DFT results

- wurtzite-type ZnO containing 2.08 at.% substitutional selenium on an anion basis, stress-free, Zn48O47Se cell: HSE (remark: not checked against measurements) a-axis lattice parameter 3.264 Å, lattice constant c 5.247 Å